First-principles data

Formula & Symmetry & System & Functional & Remark & Result \\
\hline
hydroxylated monoclinic ZrO₂ (1̄11) surface with a bridging OH density of 4.5 nm⁻² & - & reaction O-H* + MoCl5 → O-MoCl4* + HCl at a full inhibitor layer of acetylacetone (enol) (bound by Hacac + OH* → C5H7O2* + H2O; 3.0 per nm²), less one molecule per cell,, A = 1.33 nm² per cell & optB88-vdW//r2SCAN+rVV10 & not checked against measurements; from a constrained structure, not a true saddle; the reference layer relaxed to a lower form; the top may be a constrained point on the way into the layer & energy of the transition state with respect to the separated reactants -0.42 eV; change in transition-state energy on inhibition, inhibited minus uninhibited, most favourable site on each surface 1.46 eV \\
(CH₃)₂NNH₂(ads) → N(CH₃)₂(ads) + NH₂(ads) on Mo(110) & - & - & r2SCAN+rVV10//rev-vdW-DF2 & not checked against measurements & reaction energy for separately adsorbed reactants and products -2.42 eV \\
[Pb(C₂H₄O₇P₂)(H₂O)]²⁻ in aqueous solution & - & distorted pyramidal, with the ion at the apex, singlet, ligand bound by 3 phosphoryl O, protonated at alcohol O; ligand, in any protonation state: 1-hydroxyethane-1,1-diphosphonate & B3LYP-D4/C-PCM with no outer waters & - & d(O–H) of the most positively charged hydrogen 0.970 Å; zero-point energy 285.4 kJ mol⁻¹; coordination number of Pb 4 \\
vanadium on Zr's site in free-standing monolayer 1T-ZrS2 & - & - & rev-vdW-DF2 & one charge is never the lowest in HSE06 (negative U); such values missed their lab check & (+1/+2) defect level above the top of the valence band -0.88 eV; (+1/+2) defect level below the bottom of the conduction band 2.02 eV; (+2/+1) charge transition level relative to the vacuum level -7.48 eV; (0/+1) defect level above the top of the valence band 0.31 eV; (0/+1) defect level below the bottom of the conduction band 0.82 eV; (+1/0) charge transition level relative to the vacuum level -6.28 eV \\
hexagonal WC & P-6m2 & r2SCAN structure & PBEsol + Boltzmann transport with a constant mean free path & not checked against measurements & Δρ_⊥/ρ_0 (orbital, averaged over three axes, Bλ = 100 T·nm) 0.51 %; Δρ_⊥/ρ_0 (orbital, averaged over three axes, Bλ = 1000 T·nm) 36 %; three-axis-averaged longitudinal orbital magnetoresistance at Bλ = 100 T·nm 0.026 %; three-axis-averaged longitudinal orbital magnetoresistance at Bλ = 1000 T·nm 0.88 % \\
ZrO₂:La,Nb (3.12 and 3.12 cat%, respectively) in the monoclinic P21/c phase & - & σ = 0, single SQS configuration, Zr₃₀LaNbO₆₄ & r2SCAN+rVV10 & - & average QTAIM atomic charge of La 2.14 e; average QTAIM atomic charge of Zr 2.68 e; average QTAIM atomic charge of Nb 2.87 e; average QTAIM atomic charge of O -1.34 e \\
bulk ZrF₄ crystal & C2/c & etch reaction ZrF4(s) + 2 HBr(g) → ZrF2Br2(g) + 2 HF(g) & ωB97M-V//r2SCAN+rVV10 & only r2SCAN+rVV10 has a lab check's verdict & overall reaction energy, normalized per atom removed 3.05 eV \\
reaction HF + Ge(OH)₃(OSiH₃) → SiH₃(OH) + GeF(OH)₃ in aqueous solution & - & 1 M undissociated species in pure water, implicit solvent only & DLPNO-CCSD(T)/CBS//B3LYP-D4 plus ωB97M-V/SMD solvation & checked against only a few measurements; the continuum hydrates HF too weakly & Gibbs free energy of reaction at 25 °C -17.1 kJ mol⁻¹ \\
subsurface C interstitial at the Si-terminated (112) surface of tetragonal WSi₂ & - & C areal density 1.2 nm⁻², energetically preferred site in the top 2.15 Å of the solid & BEEF-vdW on rescaled rev-vdW-DF2 geometries & the same calculation in rev-vdW-DF2 missed its lab check on pure metals & C absorption energy relative to CH₄(g) − 2 H₂(g) (negative if exothermic) 3.02 eV; ΔE vs. C(ads) 0.85 eV \\
AlMe3 adsorbed on α-cristobalite SiO2(101) with 4.9 Si-H per nm² & - & non-dissociative adsorption, θ = 0.61 nm⁻² & HSE06-D3//r2SCAN+rVV10 & not checked against measurements & adsorption energy relative to half a TMA dimer in the gas phase -0.11 eV \\
YZn5 & P6/mmm & r2SCAN structure & r2SCAN+SOC & - & product of bulk resistivity and electron mean free path for current along a, with constant mean free path 14.5 ×10⁻¹⁶ Ω m²; product of bulk resistivity and electron mean free path for current along c, with constant mean free path 13.0 ×10⁻¹⁶ Ω m²; ρ·λ (constant-MFP model, with ρ taken as 3/Tr σ) 14.0 ×10⁻¹⁶ Ω m² \\
slab model of the tetragonal HfO₂ (100) surface (P42/nmc, free-standing, 8 cation layers) & - & H₂O adsorbed on both surfaces at 1 per 37 Å² each, indexed to lattice parameters 3.6, 3.6 and 5.2 Å & LDA on r2SCAN+rVV10 geometries & not checked against measurements; it may have no barrier to the lower form; only metastable & energy with respect to the bulk monoclinic (P21/c) phase and isolated H₂O at 0 K 334.8 meV per cation \\